Calculated properties

According to DFT-r2SCAN, Ba₃Si₆O₁₂N₂ (No. 147) has a ΔHf of -2.9 eV/atom.
At the DFT-r2SCAN level, the (010) facet of monoclinic FeGe shows a specific surface energy of 1.3 J/m2.
According to DFT-HSE06, K3NS2O6·H2O (P-1) has a theoretical VBM–CBM gap of 6.5 eV.
According to DFT-r2SCAN, Ba2CoNi4Ge4 (C2/m) (remark: the magnetic order is undecided) has a maximum local magnetic moment of 1.69 μB, a saturation magnetization of 0.09 T, a magnitude of the spin polarisation P at the Fermi energy of 9 % and an energy by which FM order is favored over the best competing order of -1.6 meV per magnetic atom.